First-principles data

Within HSE06 (VASP, on relaxed structures, arrangements: 3, force limit: 0.02, test path: True), silicon diffusion via Si¹⁺-O-Si³⁺ at the +3.2% strained SiO2/Si(110) interface (model C, across 29, Si-O-Si bond angle 144°) is found to have a diffusion barrier of 2.23 eV. B substituting for Ge in the film of an amorphous Ti0.33(Si,Ge)0.67 contact on Si0.5Ge0.5 (site 1, 1 Ti and 4 Ge neighbors, sample 2) was studied in r²SCAN, where its ΔV (doped − undoped) equals -9.99 Å3, its residual energy after dopant removal equals -0.00038 eV and its unsigned residual change in volume following dopant removal equals 0.10 Å3. a (11-24) grain boundary in Ru with its tight atom taken out was studied in r2SCAN (CP2K, on a learned potential's structure), where its area-specific resistance (ASR) equals 0.767 fΩ m². Within LDA (CP2K, on a learned potential's structure), a Σ17(410) grain boundary in Mo with O in hole 1 is found to have an area-specific resistance (ASR) of 0.962 fΩ m². Within HSE06 (our DFT code, on a learned potential's structure, coarse mesh), a Ru (10-15) grain boundary with interstitial C at sites 1 and 3 and substitutional O at the tight site is found to have a per-defect segregation energy of -1.51 eV. Within LDA (CP2K, on a learned potential's structure), the Cu Σ5(210) GB with interstitial C (site 2) and substitutional P (large-volume site) is found to have an area-specific resistance (ASR) of 0.712 fΩ m². Within HSE06 (VASP, on relaxed structures, arrangements: 3, test path: True), H hopping along Si⁰-Si²⁺-O at a Si(001)/SiO2 interface, model B (entry 20: Si-Si 2.36 Å, Si-O-Si 142°) with charge +1 is found to have a diffusion barrier of 1.63 eV. Within kinetic Monte Carlo on r2SCAN (VASP, hop ceiling: 0.3), oxygen adsorbed on a single atomic layer of rhodium on iridium (111) after a dose of 255 langmuir of O2 at 200 kelvin is found to have a θ_O of 0.49 ML.